Computed values

Within B2GP-PLYP-D3(BJ)//ωB97X-D3(BJ), the gas-phase dissociative electron attachment e⁻ + Ni(OH)(hfac) → Ni(OH)⁻ + hfac (hfac: hexafluoroacetylacetonato) (remark: not checked against measurements; a ground state's spin is unsure) is found to have a thermochemical threshold energy at 0 K of 3.78 eV.